Calculated properties

Calculations on a SrPd2(111)/copper aluminum disulfide (103) Schottky contact with r²SCAN+rVV10 with HSE06 band edges (remark: this method failed a lab check: a barrier's change between two metals on one substrate) yield an electron injection barrier of 1.86 eV and a hole injection barrier of 1.27 eV.
Calculations on P21/c Ba3As14(010) on I-42d AgInS2(110) with r²SCAN+rVV10 yield a work of separation of 0.578 J/m², a shortest distance across the interface of 2.66 Å and an interface dipole of -0.475 eV.
Calculations on cubic gallium nitride (110) on top of calcium metaborate (101) with r²SCAN+rVV10 yield a work of separation of 1.56 J/m², a shortest distance across the interface of 1.54 Å and an interface dipole of 0.627 eV.
Calculations on C2/m NbAs2(001) on Pnma LaYO3(100) with r²SCAN+rVV10 yield a shortest distance across the interface of 2.01 Å and an interface dipole of 1.68 eV.
With r²SCAN+rVV10, we obtain for P4/nmm PbBrF(001) on P-3m1 BaMg2Sb2(0001) a work of separation of 0.351 J/m², a shortest distance across the interface of 2.76 Å and an interface dipole of -0.0571 eV.
With r²SCAN+rVV10, we obtain for indium vanadate (010) on top of RbLuS2(0001) a work of separation of 0.499 J/m², a shortest distance across the interface of 2.84 Å and an interface dipole of 4.19 eV.
With r²SCAN, we obtain for Mg2Si2AsP3 (space group C2) an incompressibility of 75 GPa.
Calculations on an amorphous SiO2/HfO2 stack with an oxide layer whose cations are 50% boron and 50% sodium with r²SCAN (remark: a learned potential made the glass) yield a Vth change of -0.982 V, a thickness added by the inserted layer of 1.83 Å and a ΔE per cation vs. crystalline oxide of -0.779 eV.